Computed values

GeSb2Se4, 2D form
functional: r²SCAN+rVV10
remark: doubtful
E_vac − E_CBM: 4.71 eV

ScTeCl, 2D form, uniaxial strain of +3.6% in the sheet plane, transverse to the shortest primitive vector
functional: PBEsol
E_vac − E_CBM: 4.86 eV

HfSn2S5Se, 2D form, biaxial in-plane strain ε = -2.4%
functional: PBE0@PBE
E_vac − E_CBM: 4.74 eV

In6Se5S, 2D form
functional: HSE06@PBE
remark: doubtful
E_vac − E_CBM: 4.27 eV

BiSbSeTe2, 2D form, biaxial in-plane strain ε = +1%
functional: HSE06@PBE
remark: doubtful
E_vac − E_CBM: 4.10 eV

Sb2SeTe2, 2D form, biaxial in-plane strain ε = +1%
functional: revPBE
remark: doubtful
E_vac − E_CBM: 4.30 eV

MoSe2, 2D form
functional: PBEsol
E_vac − E_CBM: 3.79 eV

InTe, 2D form
functional: PBE
E_vac − E_CBM: 3.71 eV

SnPtS2Se2, sheet, +0.5% uniaxial strain in its plane, at right angles to a shortest lattice vector
functional: LDA
remark: doubtful
E_vac − E_CBM: 4.84 eV

PtSSe, 2D form, in the SnSSe lattice
functional: r2SCAN
remark: doubtful
E_vac − E_CBM: 5.06 eV

Mo2S3Se, 2D form, uniaxially strained by +0.75% along a shortest lattice vector
functional: r2SCAN
remark: doubtful
E_vac − E_CBM: 4.13 eV

In5GaSe6, 2D form, biaxial in-plane strain ε = +4.8%
functional: HSE06@PBE
E_vac − E_CBM: 4.92 eV

Hf2Ti2S4TeSe3, 2D form, uniaxially strained by +0.75% along a shortest lattice vector
functional: LDA
remark: doubtful
E_vac − E_CBM: 5.59 eV

SnSSe, 2D form, ε = +2.4% along the shortest lattice translation, zero transverse strain
functional: r2SCAN
remark: doubtful
E_vac − E_CBM: 5.53 eV

WMoO6, 2D form, uniaxial strain of +2% in the sheet plane, transverse to the shortest primitive vector, no Poisson relaxation
functional: PBEsol
remark: doubtful
E_vac − E_CBM: 7.28 eV

InBiSTe2, sheet
functional: PBE
remark: doubtful
E_vac − E_CBM: 4.84 eV

InGaSe2, 2D form, biaxial in-plane strain ε = +1%
functional: PBE+D3(BJ)
E_vac − E_CBM: 3.97 eV

Bi6SSe4Te4, 2D form
functional: WC
remark: doubtful
E_vac − E_CBM: 4.98 eV

Sb2Se3, 2D form
functional: HSE06
E_vac − E_CBM: 4.71 eV

WTe2, 2D form, uniaxial strain of +1.6% in the sheet plane, transverse to the shortest primitive vector, no Poisson relaxation
functional: r²SCAN+rVV10
E_vac − E_CBM: 3.84 eV

P, 2D form
functional: HSE06@PBE
E_vac − E_CBM: 3.98 eV

ZrSSe, 2D form
functional: r²SCAN+rVV10
E_vac − E_CBM: 5.31 eV

InGaTe2, 2D form
functional: PBE
remark: doubtful
E_vac − E_CBM: 4.12 eV

Pt3TeSSe4, 2D form
functional: PBEsol
remark: doubtful
E_vac − E_CBM: 4.60 eV